Simulation summary

Formula; Symmetry; Method; Remark; net magnetization [μB/atom]
Pb16Zn4Ti3SnNb8O48; Cm; r²SCAN; -; 0.00
HfTi; Cmcm; r²SCAN; the magnetic order is undecided; 0.09
orthorhombic perovskite lanthanum orthochromite; -; r²SCAN+rVV10; -; 0.00
tungsten aluminium boride; Cmcm; r²SCAN; -; 0.00
Ca2Pd2Ga; C2/c; r²SCAN; -; 0.00
zirconium(IV) oxide; Pbcn; r²SCAN; -; 0.00
VBe8Sn3Si4P16; I-4; r²SCAN; the magnetic order is undecided; 0.03
SbTeS5; P1; r²SCAN+rVV10; -; 0.00
Zr2TiO6; P42/mnm; r²SCAN; -; 0.00
Cu3InO6; Cmmm; r²SCAN; -; 0.00
Sb2SiTe4; R-3m; HSE06+D3; -; 0.00
ZrGeTe; P4/nmm; r²SCAN+D4; -; 0.00
Nb2Co3Ge; P63/mmc; r²SCAN; -; 1.06
V7Sn; I4/mmm; r²SCAN; the magnetic order is undecided; 0.09
InAlBi2; I-42d; r²SCAN+rVV10; -; 0.00
BaGa2Se4; Fddd; r²SCAN+rVV10; -; 0.00
Sc5Te4; I4/m; r²SCAN; the magnetic order is undecided; 0.47
Sr4Nb3O10; I4/mmm; r²SCAN+rVV10; -; 0.00
HfCl; R-3m; r²SCAN+D4; -; 0.00
tritin tetraoxide; P42/mbc; r²SCAN; -; 0.00
Y3HfN4; Cmmm; r²SCAN; -; 0.00
SrLa3Te4; Cmmm; r²SCAN+rVV10; -; 0.00
ZnScAlO4; Cmcm; r²SCAN; -; 0.00
SrAu3Zn2; Cmcm; r²SCAN; -; 0.00